Simulation summary

Calculations on TaAu (Cmme) with HSE06 hybrid DFT (remark: without LO-TO splitting) yield a top zone-centre optical mode of 187 cm^-1.
With r2SCAN meta-GGA, we obtain for Ga2Al3N5 (I4/mmm) (at 6 GPa) (remark: without LO-TO splitting) a top zone-centre optical mode of 820 cm^-1.
Calculations on WAl (P4/nmm) with r2SCAN meta-GGA (remark: without LO-TO splitting) yield a top zone-centre optical mode of 375 cm^-1.
Calculations on Cs2PdS2 (Immm) with r2SCAN meta-GGA (remark: without LO-TO splitting) yield a top zone-centre optical mode of 310 cm^-1.
With HSE06 hybrid DFT, we obtain for BeCdSe2 (Pmn21) (remark: without LO-TO splitting) a top zone-centre optical mode of 520 cm^-1.
Calculations on CsK3Se2 (P-4m2) with r2SCAN meta-GGA (remark: without LO-TO splitting) yield a top zone-centre optical mode of 136 cm^-1.
With HISS, we obtain for ZrGa2Al3 (P-4m2) (remark: without LO-TO splitting) a top zone-centre optical mode of 349 cm^-1.
Calculations on NiPdZn2As2 (P-4m2) (-0.75% uniaxial strain along [100]) with PET-OMat-S (machine-learned potential) (remark: without LO-TO splitting) yield a top zone-centre optical mode of 220 cm^-1.
With DFT (PBEsol), we obtain for PbSiGe6 (I-4) (+3% biaxial strain in the (001) plane) (remark: without LO-TO splitting) a top zone-centre optical mode of 332 cm^-1.
Calculations on Cd3Pt4Li (I4/mmm) (on the lattice of Cd3Pt4In) with PET-OMAD-S (machine-learned potential) (remark: without LO-TO splitting) yield a top zone-centre optical mode of 322 cm^-1.
Calculations on Hg2Ge2P3Sb (C2) (on the lattice of Hg2Ge2P3As) with r2SCAN meta-GGA (remark: without LO-TO splitting) yield a top zone-centre optical mode of 392 cm^-1.
With r2SCAN meta-GGA, we obtain for Ti5Ta (P-1) (remark: without LO-TO splitting) a top zone-centre optical mode of 227 cm^-1.
Calculations on Li2InAlSeS3 (P1) (-1.6% biaxial strain in the (001) plane) with DFT (PBEsol) (remark: without LO-TO splitting) yield a top zone-centre optical mode of 426 cm^-1.
Calculations on Zn2GaPN4 (I-4) (+1% biaxial strain in the (001) plane) with DFT (PBEsol) (remark: without LO-TO splitting) yield a top zone-centre optical mode of 858 cm^-1.
With r2SCAN meta-GGA, we obtain for Ba2AgP (R-3m) (remark: without LO-TO splitting) a top zone-centre optical mode of 198 cm^-1.
With MACE-MPA-0 (machine-learned potential), we obtain for MgFeO2 (I41/amd) (remark: doubtful: it relaxed to a cell whose proportions differ from the given one's by over 8%; without LO-TO splitting) a top zone-centre optical mode of 445 cm^-1.
With HSE06 hybrid DFT, we obtain for MgLaAg2Ga2 (P-3m1) (remark: without LO-TO splitting) a top zone-centre optical mode of 217 cm^-1.
Calculations on BaLu2O4 (Cmcm) with r2SCAN meta-GGA (remark: without LO-TO splitting) yield a top zone-centre optical mode of 599 cm^-1.
Calculations on NbRu7 (Fmm2) with DFT (PBEsol) (remark: without LO-TO splitting) yield a top zone-centre optical mode of 259 cm^-1.
Calculations on Ga2AlP2As (P-3m1) (at 3 GPa) with r2SCAN meta-GGA (remark: without LO-TO splitting) yield a top zone-centre optical mode of 298 cm^-1.
Calculations on InAl3N3As (Pm) with PET-OMAD-S (machine-learned potential) (remark: without LO-TO splitting) yield a top zone-centre optical mode of 712 cm^-1.
Calculations on CaClI (C2/m) (at 1.5 GPa) with rVV10 (remark: without LO-TO splitting) yield a top zone-centre optical mode of 249 cm^-1.
Calculations on NaPSe3 (C2/m) with PET-OMat-S (machine-learned potential) (remark: without LO-TO splitting) yield a top zone-centre optical mode of 464 cm^-1.
Calculations on MoPt2 (Immm) (-1% uniaxial strain along [100]) with r2SCAN meta-GGA (remark: without LO-TO splitting) yield a top zone-centre optical mode of 180 cm^-1.